crystal & space group & case & theory & result \\
\hline
Fr3KBr4 & Cmmm & +1.5% uniaxial strain along [010] & PBEsol & total energy per atom referenced to zero strain 0.804 meV/atom; stress along the uniaxial loading direction (positive for tension) 0.398 GPa \\
GeO₄Si₃Sr₁₂ & Pm & -3% uniaxial strain parallel to [001] & PET-OMat-S (machine-learned potential) & total energy per atom referenced to zero strain 5.292 meV/atom; stress along the uniaxial loading direction (positive for tension) -2.235 GPa \\
beta-GaSe & P6₃/mmc & -2% uniaxial strain parallel to [112̄0] & r²SCAN+D3(BJ) & total energy per atom referenced to zero strain 3.188 meV/atom; stress along the uniaxial loading direction (positive for tension) -2.034 GPa \\
Mo₃NbSe₇Te & P3m1 & +2% biaxial strain in (0001), no Poisson relaxation & GFN1-xTB (tight binding) & total energy per atom referenced to zero strain 6.591 meV/atom; average in-plane stress (σ_xx + σ_yy)/2 (tensile > 0) 2.623 GPa \\